{"formula": "reaction PtF₄* → PtF₃* + F* on Si-terminated PtSi(011) (axes b < a < c) precovered with 12.7 Pt per nm²", "case": "1.58 nm² of surface per periodic cell", "xc": "rev-vdW-DF2", "remark": "this method missed its lab check on clean surfaces' barriers; the layer has a lower arrangement that the search missed; the surface itself rearranges; counts from the reactant's rearranged layer; the top may be too high, as its layer is in a higher form than the reactant's; the layer is metastable", "transition-state energy relative to that on the clean surface, both referenced to the gas phase [eV]": 1.84}
{"formula": "reaction HF* → F* + H* on Ru/Si-terminated CsCl-type RuSi(110) precovered with 10.3 F per nm²", "case": "0.97 nm² of surface per periodic cell", "xc": "rev-vdW-DF2", "remark": "this method missed its lab check on clean surfaces' barriers; the layer has a lower arrangement that the search missed; the barrier may be too high, as the path starts above the reactants' lowest state; the surface itself rearranges; counts from the reactant's rearranged layer; the top may be too high, as its layer is in a higher form than the reactant's; the search may have missed a lower arrangement of the layer; may include a further rebuilding of the surface; the layer is metastable; a lower path, on which other bonds change too, may exist; it binds differently on the clean surface", "transition-state energy relative to that on the clean surface, both referenced to the gas phase [eV]": 0.86}
{"formula": "decomposition of surface-bound CH₃CH₂OH to surface-bound CH₃CH₂O and H on Ir(111) with 2.9 coadsorbed CH₂CHCH₂ per nm²", "case": "1.03 nm² of surface per periodic cell", "xc": "rev-vdW-DF2", "remark": "this method missed its lab check on clean surfaces' barriers; it binds differently on the clean surface", "transition-state energy relative to that on the clean surface, both referenced to the gas phase [eV]": 0.14}
{"formula": "the reaction MoBr4* + H* → MoBr3* + HBr* on Si-terminated Mo3Si(110) precovered with 14.8 H per nm²", "case": "1.35 nm² cell", "xc": "r²SCAN+rVV10//rev-vdW-DF2", "remark": "the same calculation in rev-vdW-DF2 missed its lab check on clean surfaces' barriers; the barrier may be too high, as the path starts above the reactants' lowest state; the layer rearranges into a higher form than its reference, and a lower one may exist; the clean surface's value is doubtful", "transition-state energy relative to that on the clean surface, both referenced to the gas phase [eV]": 0.93}
{"formula": "the reaction Si2H6* + Cl* → SiH3SiH2* + HCl* on Si-terminated NiSi2(111) precovered with 8.7 Cl per nm²", "case": "1.15 nm² cell", "xc": "rev-vdW-DF2", "remark": "this method missed its lab check on clean surfaces' barriers; the barrier may be too high, as the path starts above the reactants' lowest state; the surface itself rearranges; the layer rearranges into a higher form than its reference, and a lower one may exist; a lower path, on which other bonds change too, may exist", "transition-state energy relative to that on the clean surface, both referenced to the gas phase [eV]": 2.58}
{"formula": "the reaction TaCl* → Ta* + Cl* on Si-terminated TaSi2(10-12) precovered with 5.2 Cl per nm²", "case": "1.53 nm² cell", "xc": "rev-vdW-DF2", "remark": "this method missed its lab check on clean surfaces' barriers; the barrier may be too high, as the path starts above the reactants' lowest state; the saddle has no imaginary mode on a rigid slab; the surface itself rearranges; the layer rearranges into a higher form than its reference, and a lower one may exist; the barrier may be too low, as DFT didn't follow the whole path", "transition-state energy relative to that on the clean surface, both referenced to the gas phase [eV]": 2.19}
{"formula": "the reaction Al(CH3CH(CH2)CH3)3* → Al(CH3CH(CH2)CH3)2* + CH3CH(CH2)CH3* on Al/Sc-terminated Al3Sc(111) precovered with 2.5 (Cp) per nm²", "case": "2.03 nm² cell", "xc": "r²SCAN+rVV10//rev-vdW-DF2", "remark": "the same calculation in rev-vdW-DF2 missed its lab check on clean surfaces' barriers; the surface itself rearranges; it binds differently on the clean surface", "transition-state energy relative to that on the clean surface, both referenced to the gas phase [eV]": 1.11}
{"formula": "reaction IrCl(CO)₃* → Ir(CO)₃* + Cl* on Si-terminated IrSi(011) (axes b < a < c) precovered with 19.1 Ir per nm²", "case": "1.57 nm² of surface per periodic cell", "xc": "RPBE//rev-vdW-DF2", "remark": "the clean surface's value is doubtful; it binds differently on the clean surface", "transition-state energy relative to that on the clean surface, both referenced to the gas phase [eV]": -0.46}
{"formula": "reaction Ni(CH2CHCH2)2* + H* → Ni(CH2CHCH2)* + CH3CHCH2* on Ni-terminated δ-Ni2Si(100) (axes b < a < c) precovered with 7.6 H per nm²", "case": "1.05 nm² of surface per periodic cell", "xc": "RPBE//rev-vdW-DF2", "remark": "the layer rearranges into a higher form than its reference, and a lower one may exist; it binds differently on the clean surface", "transition-state energy relative to that on the clean surface, both referenced to the gas phase [eV]": 0.77}
{"formula": "the reaction Si2H6* → SiH3SiH2* + H* on Co/Si-terminated CoSi(100) precovered with 2.6 acac per nm²", "case": "1.56 nm² cell, acac: acetylacetonate", "xc": "rev-vdW-DF2", "remark": "this method missed its lab check on clean surfaces' barriers; the clean surface's cell may differ in width", "transition-state energy relative to that on the clean surface, both referenced to the gas phase [eV]": 1.69}
{"formula": "decomposition of surface-bound CH₃CH₂I to surface-bound CH₃CHI and H on Rh(111) with 3.0 coadsorbed CH₂CHCH₂ per nm²", "case": "1.01 nm² of surface per periodic cell", "xc": "RPBE//rev-vdW-DF2", "remark": "the barrier may be too high, as the path starts above the reactants' lowest state; the clean surface's value is doubtful", "transition-state energy relative to that on the clean surface, both referenced to the gas phase [eV]": 1.43}
{"formula": "RuCl4* dissociation into RuCl3* and Cl* on Al-terminated RuAl(100) with 16.7 preadsorbed H atoms per nm²", "case": "simulation cell of 1.07 nm² in the surface plane", "xc": "r²SCAN+rVV10//rev-vdW-DF2", "remark": "the same calculation in rev-vdW-DF2 missed its lab check on clean surfaces' barriers; the layer rearranges into a higher form than its reference, and a lower one may exist; may be bound too weakly, as this method favours another spin", "transition-state energy relative to that on the clean surface, both referenced to the gas phase [eV]": -0.36}